Simulation summary

adsorbed HfF on the silicon-terminated (210) surface of HfSi (indexed with b < c < a) | rev-vdW-DF2 | shortest interfacial Hf–Si bond, adsorbate Hf to surface Si: 2.59 Å | shortest Hf-Hf bond length at the adsorbate/surface interface: 3.15 Å | internal Hf-F bond length of the adsorbate: 1.92 Å
single gas-phase pair of neutral N and Y atoms, b = 0 trajectory on the lowest electronic state found, as a function of relative translational energy | scalar-relativistic Hartree-Fock (remark: not checked against measurements) | classical turning point at 3000 eV: 0.2663 Å
F on N's site in a stack of monoclinic HfO2(010) between TiN(001) electrodes, interface 1, electrode-side interfacial plane, coordination 5 Ti, 9.4×10^13 cm^-2 | HSE06 (remark: one site in one model) | net Bader charge of the F atom: -0.89 e
amorphous In-Zn oxide (In:Zn = 1:3), Zn atom (neighbours O at 1.95, 1.95 and 2.00 Å; H at 1.58 Å; nearest metal Zn at 2.83 Å; 1.58 Å from the defect) at an O vacancy holding two H (charge 0; as two H on metals; the missing O was bonded to 1 In and 3 Zn; nearest metals Zn at 1.9 Å, Zn at 2.1 Å, Zn at 2.2 Å, In at 2.3 Å and Zn at 3.0 Å) | LAK on r2SCAN geometries (remark: such values missed their lab check; a learned potential made the glass; the sign means little, as η is near 1) | ⁶⁷Zn quadrupole coupling C_Q (eQV_zz/h): 18.9 MHz | quadrupolar asymmetry parameter ηQ: 0.96
amorphous-phase Ga2O3, Ga atom (with a share of the trapped electrons; neighbours O at 1.87, 1.87 and 1.97 Å; nearest metal Ga at 2.45 Å; 1.27 Å from the defect) at an O vacancy (charge 0; the missing O was bonded to 3 Ga; nearest metals Ga at 1.3 Å, Ga at 1.7 Å, Ga at 3.0 Å, Ga at 3.2 Å and Ga at 3.3 Å) | HSE06 ΔSCF on r2SCAN geometries (remark: not checked against measurements; a learned potential made the glass; includes a lasting rearrangement of the glass) | Ga 2p core-level binding energy shift relative to the Ga average in the defect-free film: -0.03 eV
B19 WIr | PBEsol (remark: not checked against measurements) | spin-summed Fermi surface area: 41.2 Å⁻² | ⟨vF⟩: 6.76 ×10⁵ m/s | N(EF): 0.610 states/(eV atom)
orthorhombic W2OsB2 (space group Pnnm), after r2SCAN structural relaxation, unit cell with c < a < b | LAK + Boltzmann transport with a constant relaxation time (remark: the same calculation in r2SCAN missed its lab check on Hall coefficients for a constant mean free path; the mean Hall coefficient's sign depends on the scattering that is assumed) | low-field ordinary Hall constant at 295 K for a field applied along the a direction (positive if hole-like): -1.06 ×10⁻¹⁰ m³/C | low-field Hall coefficient R0 for H ∥ b at T = 295 K: -1.49 ×10⁻¹⁰ m³/C | ordinary part of the weak-field Hall coefficient at 295 K for H//c (RH < 0 if electron-like): -0.840 ×10⁻¹⁰ m³/C | low-field ordinary Hall constant at 295 K, averaged over field directions (positive if hole-like): -1.13 ×10⁻¹⁰ m³/C
fluorinated monoclinic ZrO2(-111), with 18.0 F per nm², etch step HF(g) → F (on 1 Zr) + H (on 1 O) (HF splitting its H-F bond, starting over Zr and O), lateral cell size: 1.33 nm² | r2SCAN+rVV10 (remark: the surface is metastable, as it has a lower form) | scissile F–H bond length in the transition structure: 1.46 Å
intermediate (IM) on the aqueous-phase pathway for Ge–O bond breaking by HF in the GeH2(SiH3)-OH cluster model of SiGe, 3 further explicit waters, etchant at 1 mol/L, associative path; at this point: adduct | B3LYP-D4/C-PCM | Ge–O_LG distance (LG: leaving group): 2.433 Å | d(Ge–F) of the new bond: 1.902 Å | ∠(new bond, bond to LG): 178 degrees
N2O adsorbed on a freestanding graphene sheet, not dissociated, surface concentration 0.77E14 cm-2 | rev-vdW-DF2//r2SCAN+rVV10 | ΔE_ads (negative means binding): -0.16 eV
aqueous conversion of [Cu(NH2OH)(H2O)3]⁺ (roughly seesaw, singlet, ligand bound by 1 amine N, protonated at O on N) to [Cu(NH2OH)(H2O)2]⁺ (T-shaped, singlet, ligand bound by 1 amine N, protonated at O on N), balanced by liquid water; ligand, in any protonation state: hydroxylamine | LC-ωPBE-D3(BJ)/SMD//B3LYP-D4 with no outer waters (remark: not checked against measurements) | standard ΔG at 25 °C: -7.4 kJ/mol
cubic Si (space group Fd-3m), interstitial iron at an extrinsic stacking fault (ESF) on the (111) plane, defect charge of 0 | r2SCAN (VASP) | magnetic moment of Fe (on the lowest site in or beside the fault): 1.77 μB | local magnetic moment on Fe in the bulk-like region away from the fault: 2.02 μ_B
clean Mo(110), reaction EtOH → OEt* + H* (by O-H scission; EtOH = ethanol), 1.12 nm² periodic slab, gas held at 10 Pa | transition-state theory on r2SCAN+rVV10 (remark: this method missed its lab check on sticking probabilities) | activation energy for reaction out of the adsorbed state from the Arrhenius equation at 250 °C: 0.10 eV | log10 of the frequency factor for reaction of the adsorbed molecule in s⁻¹ at 250 °C: 13.0 | lg(k/s⁻¹) for the reaction starting from the adsorbed state, 250 °C: 12.0 | log10 of the back-reaction rate constant in s⁻¹ at 250 °C: -4.7 | log10 γ (γ = reaction probability per collision) at 250 °C: 0.0
MgAl2O4 spinel (space group Fd-3m), B atom occupying an O lattice site | r2SCAN with HSE06 band edges (remark: an unsure finite-size correction; the host's gap may be too narrow) | (+5/+3) defect level above the top of the valence band: 2.39 eV | (+5/+3) defect level below the bottom of the conduction band: 4.79 eV | (+3/+2) defect level above the top of the valence band: 3.76 eV | (+3/+2) defect level below the bottom of the conduction band: 3.43 eV
hexagonal TaSi2 (space group P6222), Si self-interstitial | r2SCAN (remark: not checked against measurements) | saddle-point volume minus initial-state volume for a jump along c: -1.8 Å³ | Vineyard attempt frequency along c: 30 THz | modulus of the saddle-point imaginary phonon frequency for c-axis migration: 1.2 THz
clean (0001) surface of β-Si3N4, C atom (bonded to 2 H, C and S) of intact adsorbed EtSH, surface concentration Γ = 0.67 nm⁻² | HSE06 ΔSCF on r2SCAN+rVV10 geometries (remark: not checked against measurements; the surface is metastable, as it has a lower form; at best metastable, as a reacted form is lower) | core-level C 1s binding-energy shift (relative to C bonded to 2 H, C and S in gaseous EtSH): -0.04 eV